GW (G0W0@PBEsol) predicts that scandium indium gallium oxide (ScInGa2O6) [P-3m1, #164] (+2% biaxial strain in the (0001) plane) has a calculated direct band gap of 3.680 eV.